Computed values

compound	symmetry	method	result
Ba₃Ti₃O₁₀	P4/mmm	PBE	ρ_calc 5.58 g/cm³; E_hull (compound itself excluded from the hull) 124 meV/atom; cohesive energy 6.08 eV per atom
Fe₄Co₂BP₂	Amm2	r2SCAN	max. atomic moment 2.45 μ_B; net magnetization 1.24 T; magnitude of the spin polarisation P at the Fermi energy 52 %; energetic preference for ferromagnetism over the lowest-lying alternative ordering 71 meV per magnetic atom